Simulation summary

With r2SCAN meta-GGA, we obtain for a neutral Pt-on-Si antisite defect in tetragonal Pt$_5$ScSi (P4/mmm, tetragonal) (calculated in a cell of 28 atoms) a DOS near E$_F$ (about ±0.4 eV) of 0.483 states/eV per atom.
With HSE06 hybrid DFT, we obtain for a Co-for-Cu substitution in orthorhombic copper germanium selenide (10% Co-doped) a cell spin magnetic moment of 2.527 μB and a maximum spin magnetic moment on a single atom of 2.471 μB.